Simulation summary

rhombohedral NiMnI4 [R-3m] by spin-polarised G0W0 from HSE06 (with PBE+U's spin-orbit coupling added) => splitting of the conduction edge between the spins by G0W0 from HSE06 with spin-orbit coupling 0.76 eV, band gap by G0W0 from HSE06 with spin-orbit coupling 2.91 eV, margin from the conduction edge up to the lowest empty d level by G0W0 from HSE06 with spin-orbit coupling 0.00 eV
hexagonal NiIBr [P6_3mc] by spin-polarised G0W0 from HSE06 (with PBE+U's spin-orbit coupling added) => splitting of the conduction edge between the spins by G0W0 from HSE06 with spin-orbit coupling 0.00 eV, band gap by G0W0 from HSE06 with spin-orbit coupling 2.94 eV, margin from the conduction edge up to the lowest empty d level by G0W0 from HSE06 with spin-orbit coupling 0.00 eV